{"compound": "YCuGa2", "space_group": "R-3m", "method": "r2SCAN", "electric field gradient (EFG) Vzz at yttrium nuclei [×10²¹ V/m²]": 0.14, "quadrupole asymmetry parameter for yttrium": 0.00, "electric field gradient (EFG) Vzz at copper nuclei [×10²¹ V/m²]": 1.12, "quadrupole asymmetry parameter for copper": 0.00, "absolute value of the nuclear quadrupole coupling constant of copper [MHz]": 5.96, "highest nuclear quadrupole resonance frequency of copper [MHz]": 2.98}
{"compound": "In4SbAs3", "space_group": "P-43m", "method": "r2SCAN+rVV10", "electric field gradient (EFG) Vzz at indium nuclei [×10²¹ V/m²]": -0.82, "quadrupole asymmetry parameter for indium": 0.00, "absolute value of the nuclear quadrupole coupling constant of indium [MHz]": 15.3, "highest nuclear quadrupole resonance frequency of indium [MHz]": 2.55, "electric field gradient (EFG) Vzz at antimony nuclei [×10²¹ V/m²]": 0.00, "electric field gradient (EFG) Vzz at arsenic nuclei [×10²¹ V/m²]": 3.03}
{"compound": "MgCu2Ga4", "space_group": "C2/m", "method": "r2SCAN", "electric field gradient (EFG) Vzz at magnesium nuclei [×10²¹ V/m²]": -1.20, "quadrupole asymmetry parameter for magnesium": 0.81, "absolute value of the nuclear quadrupole coupling constant of magnesium [MHz]": 5.75, "highest nuclear quadrupole resonance frequency of magnesium [MHz]": 1.57, "electric field gradient (EFG) Vzz at copper nuclei [×10²¹ V/m²]": -1.82, "quadrupole asymmetry parameter for copper": 0.58}
{"compound": "Na2LiGaP2", "space_group": "Cmce", "method": "r2SCAN", "electric field gradient (EFG) Vzz at lithium nuclei [×10²¹ V/m²]": 0.013, "quadrupole asymmetry parameter for lithium": 0.18, "absolute value of the nuclear quadrupole coupling constant of lithium [MHz]": 0.013, "highest nuclear quadrupole resonance frequency of lithium [MHz]": 0.006, "electric field gradient (EFG) Vzz at gallium nuclei [×10²¹ V/m²]": 0.33, "quadrupole asymmetry parameter for gallium": 0.18}
{"compound": "C16H17NO2S", "space_group": "P21", "method": "r2SCAN+rVV10", "electric field gradient (EFG) Vzz at nitrogen nuclei [×10²¹ V/m²]": 7.50, "quadrupole asymmetry parameter for nitrogen": 0.82, "absolute value of the nuclear quadrupole coupling constant of nitrogen [MHz]": 3.70, "highest nuclear quadrupole resonance frequency of nitrogen [MHz]": 3.53, "electric field gradient (EFG) Vzz at sulfur nuclei [×10²¹ V/m²]": 3.57, "quadrupole asymmetry parameter for sulfur": 0.31}
{"compound": "Y2Ru2B2C", "space_group": "C2/m", "method": "r2SCAN", "electric field gradient (EFG) Vzz at boron nuclei [×10²¹ V/m²]": -1.24, "quadrupole asymmetry parameter for boron": 0.55, "absolute value of the nuclear quadrupole coupling constant of boron [MHz]": 1.22, "highest nuclear quadrupole resonance frequency of boron [MHz]": 0.638, "electric field gradient (EFG) Vzz at carbon nuclei [×10²¹ V/m²]": -2.11, "quadrupole asymmetry parameter for carbon": 0.68}
{"compound": "LaZnTl", "space_group": "P6_3/mmc", "method": "r2SCAN", "electric field gradient (EFG) Vzz at lanthanum nuclei [×10²¹ V/m²]": -0.12, "quadrupole asymmetry parameter for lanthanum": 0.00, "absolute value of the nuclear quadrupole coupling constant of lanthanum [MHz]": 0.614, "highest nuclear quadrupole resonance frequency of lanthanum [MHz]": 0.132, "electric field gradient (EFG) Vzz at zinc nuclei [×10²¹ V/m²]": 6.20, "quadrupole asymmetry parameter for zinc": 0.00}
{"compound": "Rh2ZnSi", "space_group": "P4/mmm", "method": "r2SCAN", "electric field gradient (EFG) Vzz at silicon nuclei [×10²¹ V/m²]": -1.63, "quadrupole asymmetry parameter for silicon": 0.00}